Calculated properties

- MgLaScO4 in Aem2, on the lattice of MgLaLuO4: DFT-PBEsol CBM effective mass 1.07 m₀
- HfSrGe2O6 in F-43m, no. 216, same cell size and shape as SrHfPb2O6: DFT-PBEsol (remark: doubtful) CBM effective mass 0.41 m₀
- CH4N2Te in P21212, no. 18: rVV10 CBM effective mass 1.21 m₀
- Li2SiWO6 in R3: DFT (LDA) CBM effective mass 1.34 m₀
- Sc3BN4 in Imm2, no. 44: DFT-r2SCAN CBM effective mass 0.44 m₀
- strontium stannate (SrSnO3) in Imma, no. 74, (100) in-plane biaxial strain of +2%: WC CBM effective mass 0.33 m₀
- AuIrS4 in P2/m, no. 10: TASK CBM effective mass 0.48 m₀
- K2CaI4 in C2/m, no. 12: DFT-r2SCAN (remark: doubtful) CBM effective mass 0.75 m₀
- Zn3SSeTe in Imm2: DFT-PBEsol CBM effective mass 0.11 m₀
- Al3Ga5N8 in R3m, no. 160: DFT-r2SCAN CBM effective mass 0.25 m₀
- BiIrF6 in R-3: DFT-PBEsol CBM effective mass 0.89 m₀
- Cd2PbSnBr4I4 in P-1, no. 2, (100) in-plane biaxial strain of +2.25%: r²SCAN+rVV10+SOC CBM effective mass 0.63 m₀
- SnPb2S3 in Amm2, no. 38: DFT-r2SCAN CBM effective mass 0.26 m₀
- HfTi3O8 in Immm, -0.8% uniaxial strain along [100]: DFT-HSE06 (remark: doubtful) CBM effective mass 1.00 m₀
- CoGeF4 in C2/c: DFT-HSE06 CBM effective mass 1.18 m₀
- Rb2HfCl4Br2 in C2/m: DFT-HSE06 (remark: doubtful) CBM effective mass 1.65 m₀